## MoSeTe (Imm2), Bi substituting for Se (site 2 of 2), 1 in 8
HSE06 hybrid DFT results
remark: doubtful: the run may have ended in a false, metastable or unconverged electronic or spin state
M_tot per cell: 0.500 μB
maximum atom-resolved spin moment: 0.180 μB

## fergusonite YNbO4 (C2/c), Pd incorporated on the Nb sublattice (Pd_Nb), on 1 of 8 sublattice sites
r2SCAN meta-GGA results
M_tot per cell: 1 μB
maximum atom-resolved spin moment: 0.313 μB

## rock-salt TiN (Fm-3m), Cr incorporated on the Ti sublattice (Cr_Ti), on 1 of 16 sublattice sites
DFT (PBEsol) results
remark: doubtful
M_tot per cell: 2.362 μB

## CuMoO4 (Cmcm), neutral Mo vacancy, 36-atom cell
r2SCAN+rVV10 results
M_tot per cell: 10 μB
maximum atom-resolved spin moment: 0.968 μB

## Pt2AgS4 (platinum silver sulfide) (P2/m), As incorporated on the S sublattice (As_S) (next to 2 Ag and 2 Pt), on 1 of 16 sublattice sites
r2SCAN+rVV10 results
M_tot per cell: 1 μB
maximum atom-resolved spin moment: 0.311 μB

## LiNbO3-type ZnSnO3 (R3c), Na incorporated on the Sn sublattice (Na_Sn), on 1 of 8 sublattice sites
r2SCAN+rVV10 results
M_tot per cell: 3 μB
maximum atom-resolved spin moment: 0.232 μB

## shcherbinaite (V2O5), P incorporated on the O sublattice (P_O) (2-fold site), dopant: P, 10%
DD-PBE0 results
M_tot per cell: 1 μB
maximum atom-resolved spin moment: 0.434 μB

## D022 VPt3 (I4/mmm), As substituting for Pt (site 2 of 2), 1 in 24
HSE12s results
remark: doubtful
M_tot per cell: 14.36 μB

## Fr2AgSbCl6 (Fm-3m), neutral interstitial O atom (O_i), periodic cell with 30 atoms
TM results
M_tot per cell: 2 μB

## hexagonal WSi2, vanadium incorporated on the Si sublattice, on 1 of 18 sublattice sites
mBEEF results
remark: doubtful: the moment doesn't fit the electron count, so bands are partly filled on this k-mesh
M_tot per cell: 1.217 μB
maximum atom-resolved spin moment: 1.446 μB

## rhombohedral BiFeO3, Au incorporated on the Fe sublattice (Au_Fe), on 1 of 8 sublattice sites
DFT (PBEsol) results
M_tot per cell: 3 μB
maximum atom-resolved spin moment: 3.545 μB

## SrMgSi (strontium magnesium silicide) (Pnma), Sc incorporated on the Sr sublattice (Sc_Sr), on 1 of 16 sublattice sites
vdW-DF2 results
remark: doubtful
M_tot per cell: 0.494 μB
maximum atom-resolved spin moment: 0.094 μB